ordered HgSe0.5S0.5 [P2_1/m]
functional: PET-OMat-S+D3(BJ) (machine-learned potential)
remark: doubtful: the cell and its end members may not have kept one structure
E_mix (ref. HgS and HgSe, both Pnma): 3.970 meV per atom